[r2SCAN+rVV10] GdTaO4 (001) [P2/c] on top of ZnO (11-20) [P6_3mc]: W_sep = 2.03 J/m^2, minimum atom–atom distance between film and substrate = 1.93 Å, interfacial dipole energy = 0.715 eV
[HSE06 with r2SCAN's spin-orbit shift] TeO2/MoSeS heterobilayer: calculated Eg(MoSeS) = 1.94 eV, calculated Eg(TeO2) = 3.67 eV
[r2SCAN+rVV10] LaCu2 (10-10) [P6/mmm] on top of CuAl (001) [C2/m]: W_sep = 3.23 J/m^2, minimum atom–atom distance between film and substrate = 2.32 Å, work function difference (LaCu2 minus CuAl) = -0.386 eV
[r2SCAN+rVV10 with HSE06 band edges] P-3m1 SrZn2P2(10-11) on P4mm BaTiO3(100): VBO (SrZn2P2 − BaTiO3) = 3.09 eV, CBO (SrZn2P2 − BaTiO3) = 1.26 eV
[r2SCAN+rVV10] Sm2O2S (0001) [P-3m1] on top of TiO2 (110) [P4_2/mnm], lattice match 2: W_sep = 0.467 J/m^2, minimum atom–atom distance between film and substrate = 2.53 Å, interfacial dipole energy = 0.207 eV
[r2SCAN+rVV10] Cr2AlC (10-10) [P6_3/mmc] on top of ZnSnSb2 (110) [I-42d]: minimum atom–atom distance between film and substrate = 2.24 Å, interfacial dipole energy = -0.0573 eV
[r2SCAN with HSE06 band edges] CdZnTe2 (001)/Pt interface (remark: this method failed a lab check: a barrier's change between two contacts on one III–V crystal; this method failed a lab check: a barrier's change between two nitrides or other such compounds on Si or Ge): Schottky barrier height for electrons = 0.487 eV, Schottky barrier height for holes = 0.990 eV
[r2SCAN+rVV10 with HSE06 band edges] Ge (111) [Fd-3m] covered by MgAl2Se4 (0001) [R-3m]: VBO (MgAl2Se4 − Ge) = -0.925 eV, CBO (MgAl2Se4 − Ge) = 0.363 eV
[r2SCAN with HSE06 band edges] ZnTe (110)/Ca interface (remark: this method failed a lab check: a barrier's change between two contacts on one III–V crystal; this method failed a lab check: a barrier's change between two nitrides or other such compounds on Si or Ge): Schottky barrier height for electrons = 0.180 eV, Schottky barrier height for holes = 1.78 eV
[HSE06 + SOC] interface of ZnxCd1−xSe (x = 0.875) with Zn0.75Cd0.1875Mg0.0625S0.375Se0.625, coherently strained to (001)-oriented Zn0.875Cd0.125Se: CBO (Zn0.75Cd0.1875Mg0.0625S0.375Se0.625 − Zn0.875Cd0.125Se) = -0.00813 eV, VBO (Zn0.875Cd0.125Se − Zn0.75Cd0.1875Mg0.0625S0.375Se0.625) = 0.210 eV, calculated Eg(Zn0.875Cd0.125Se) = 2.14 eV, calculated Eg(Zn0.75Cd0.1875Mg0.0625S0.375Se0.625) = 2.34 eV
[r2SCAN+rVV10 with HSE06 band edges] LaP (100) [Fm-3m] contacted by Ti5Si4 (001) [P4_12_12] (remark: this method failed a lab check: a barrier's change between two metals on one substrate): Schottky barrier height for electrons = -0.461 eV, Schottky barrier height for holes = 0.535 eV
[r2SCAN+rVV10] BiI3/MoSe2 heterobilayer: adhesion energy = 12.1 meV/Å², interlayer spacing = 3.66 Å, interface dipole potential step = -0.0453 eV
[r2SCAN+rVV10] MoSi2 (101) [I4/mmm] on top of La2Hf2O7 (110) [Fd-3m], lattice match 2 (remark: this method failed a lab check: work of separation): W_sep = 0.940 J/m^2
[r2SCAN+rVV10] GdTaO4 (001) [P2/c] on top of SnSb2Te4 (0001) [R-3m], lattice match 2: W_sep = 0.351 J/m^2, minimum atom–atom distance between film and substrate = 3.07 Å, interfacial dipole energy = 0.418 eV
[r2SCAN+rVV10 with HSE06 band edges] Pm-3m CoGa(110) on Fm-3m GeTe(100) (remark: this method failed a lab check: a barrier's change between two metals on one substrate): Schottky barrier height for electrons = 0.159 eV, Schottky barrier height for holes = 0.123 eV
[r2SCAN+rVV10 with HSE06 band edges] CdPSe3/BiOBr heterobilayer: CBO (CdPSe3 − BiOBr) = 0.988 eV
[r2SCAN+rVV10] Li (110) [Im-3m] on top of AlGa3N4 (010) [Cm] [wurtzite (11-20)] (remark: this method failed a lab check: work of separation): W_sep = 1.82 J/m^2
[r2SCAN+rVV10 with HSE06 band edges] Os (0001)/ZrO2 (110) (polar orthorhombic hafnia type) stack: Schottky barrier height for electrons = 2.43 eV
[r2SCAN+rVV10 with HSE06 band edges] F-43m CdTe(110) on Fm-3m Na2S(110): VBO (CdTe − Na2S) = 1.73 eV, CBO (CdTe − Na2S) = -0.562 eV
[a dielectric-dependent hybrid + SOC] interface of β-AlInxGa1−xO3 (x = 0.25) with β-AlGaO3, coherently strained to (−201)-oriented β-AlIn0.25Ga0.75O3 (remark: this method failed a lab check: barrier for holes): VBO (β-AlIn0.25Ga0.75O3 − β-AlGaO3) = 0.174 eV
[r2SCAN+rVV10] ScAlN2 (010) [Pmc2_1] [wurtzite (10-10)] on top of SrTiO3 (110) [Pm-3m], lattice match 2: W_sep = 1.79 J/m^2, minimum atom–atom distance between film and substrate = 1.93 Å, interfacial dipole energy = -1.51 eV
[r2SCAN+rVV10 with HSE06 band edges] Te2O5 (100) [P2_1] covered by BeTe (111)B [F-43m]: VBO (BeTe − Te2O5) = 2.15 eV, CBO (BeTe − Te2O5) = 1.20 eV
[r2SCAN+rVV10 with HSE06 band edges] P63/m Ba4Ta2O9(10-12) on I4/mcm RbN3(101): VBO (Ba4Ta2O9 − RbN3) = 0.202 eV, CBO (Ba4Ta2O9 − RbN3) = 0.243 eV
[r2SCAN+rVV10 with HSE06 band edges] Cm InGa3N4(010) [wurtzite (11-20)] on P63mc AlN(10-10): VBO (InGa3N4 − AlN) = 0.744 eV, CBO (InGa3N4 − AlN) = -2.71 eV
[HSE06 + SOC] In0.0625Al0.375Ga0.5625As/In0.5Al0.5As0.25P0.75 on In0.375Al0.625As(001): CBO (In0.5Al0.5As0.25P0.75 − In0.0625Al0.375Ga0.5625As) = 0.121 eV, VBO (In0.0625Al0.375Ga0.5625As − In0.5Al0.5As0.25P0.75) = 0.448 eV, calculated Eg(In0.0625Al0.375Ga0.5625As) = 1.37 eV, calculated Eg(In0.5Al0.5As0.25P0.75) = 1.94 eV
[r2SCAN+rVV10] Ge2Sb2Te5 (0001) [P-3m1] on top of TaON (100) [P2_1/c]: W_sep = 0.304 J/m^2, minimum atom–atom distance between film and substrate = 2.97 Å, interfacial dipole energy = -0.508 eV
[r2SCAN+rVV10 with HSE06 band edges] SrMg2As2 (0001) [P-3m1] contacted by Pd (111) [Fm-3m], lattice match 2 (remark: this method failed a lab check: a barrier's change between two metals on one substrate): Schottky barrier height for electrons = 0.943 eV, Schottky barrier height for holes = 0.915 eV
[r2SCAN+rVV10] Os (10-11) [P6_3/mmc] on top of MgAl2O4 (111) [Fd-3m]: minimum atom–atom distance between film and substrate = 2.16 Å, interfacial dipole energy = 3.96 eV
[r2SCAN+rVV10] YOBr/BiTeI heterobilayer: adhesion energy = 9.92 meV/Å², interlayer spacing = 3.66 Å, interface dipole potential step = -0.0358 eV
[r2SCAN+rVV10] Pt (111) [Fm-3m] on top of Hf (0001) [P6_3/mmc], lattice match 2: W_sep = 6.20 J/m^2, minimum atom–atom distance between film and substrate = 2.51 Å, work function difference (Pt minus Hf) = 1.21 eV
[r2SCAN+rVV10 with HSE06 band edges] PbO/Sb2Te3 heterobilayer (remark: this method failed a lab check: barrier for holes): VBO (Sb2Te3 − PbO) = 0.399 eV
[r2SCAN+rVV10] CsCl (100) [Pm-3m] on top of MgO (100) [Fm-3m]: W_sep = 0.267 J/m^2, minimum atom–atom distance between film and substrate = 2.63 Å, interfacial dipole energy = 0.126 eV